OFR2 gives Sc₄Ga₂Ge₃O₁₅ (Cc) a theoretical band gap of 3.7 eV.